Computed values

Q: What does HSE give for neutral Ti on the Zr site (4-fold site) in Zr₂TiN₂ [C2/m] (30-atom cell)?
A: The density of states within about 0.4 eV of the Fermi level is 0.318 states/eV per atom.

Q: What does HSEsol give for ScTiCu₄Al₂ [P4/mmm]?
A: The density of states within about 0.4 eV of the Fermi level is 0.230 states/eV per atom.

Q: What does r2SCAN+rVV10 give for Hf substituting for Ti in TiTa₆W [Pm3̄] (1 in 4)?
A: The density of states within about 0.4 eV of the Fermi level is 0.898 states/eV per atom.

Task: estimate the HSE12s result for Sc substituting for Y in Y₂Pt₃CuGa₄ [C222] (1 in 6) (remark: doubtful: the cells may differ in a second way, such as a distortion that only some of them made, so their differences needn't come from the stated change).
Answer: density of states within about 0.4 eV of the Fermi level 0.414 states/eV per atom

Q: What does GGA-PBEsol give for C substituting for N (next to 1 Mo and 5 Nb) in Nb3MoN4 [Amm2] (12.5% C)?
A: The density of states within about 0.4 eV of the Fermi level is 0.152 states/eV per atom.

Task: estimate the DFT-LDA result for Li₄Si₂Se₃S₃ [P1] (remark: doubtful).
Answer: electron effective mass 0.49 electron masses

Measurements on ZnSe (P63mc) find a band gap of 2.83 eV (wurtzite, 300 K).
Q: What does HSE give for wurtzite ZnSe [P63mc]?
A: The calculated widest gap near the Fermi level is 2.377 eV and the calculated gap between filled and empty levels is 2.377 eV.

Q: What does HSE give for the (110) surface plane of Ti₄TaAl₅ [P2/m] (7.7 Å film)?
A: The work function is 3.82 eV.

Q: What does HSE give for the (112̄0) surface plane of Pt₃Pd₂Zn₄ [P3̄m1] (4.3 Å film) (remark: doubtful: it includes the strain energy of another functional's geometry)?
A: The surface energy is 1.40 J/m².

Q: What does r²SCAN give for a neutral vanadium self-interstitial in SrHfV₂O₈ [P3̄m1] (36-atom cell)?
A: The net spin moment of the cell is 5 μB.

Task: estimate the GGA-PBEsol result for the (110) surface plane of Ti₅In₄ [I4/mmm] (14.3 Å film).
Answer: calculated band gap 0.00 eV

Task: estimate the rVV10 result for a neutral S vacancy (site 4 of 4) in CaGe₃S₄ [Pm] (32-atom cell).
Answer: mean outward shift of the defect site's first shell of neighbours -0.408 Å and largest shift of a host atom 1.617 Å

Task: estimate the GGA-PBEsol result for Bi substituting for Ga in Mn2CoGa [F-43m] (1 in 8) (remark: doubtful).
Answer: density of states within about 0.4 eV of the Fermi level 0.656 states/eV per atom, spin polarisation near the Fermi level 43.72 %, net spin moment of the cell 18.03 μB and largest spin moment on one atom 2.695 μB

Task: estimate the DFT-LDA result for neutral Si on the Sn site in Zr₅Sn₃Si [P6₃/mcm] (36-atom cell).
Answer: density of states within about 0.4 eV of the Fermi level 0.604 states/eV per atom

Q: What does r²SCAN give for Al substituting for Pb in PbO2 [Pnma] (1 in 8)?
A: The density of states within about 0.4 eV of the Fermi level is 0.598 states/eV per atom.

Q: What does DFT-LDA give for a neutral Ag vacancy (11-fold site) in Ag₅InF₈ [I4̄] (28-atom cell)?
A: The net spin moment of the cell is 1 μB and the largest spin moment on one atom is 0.394 μB.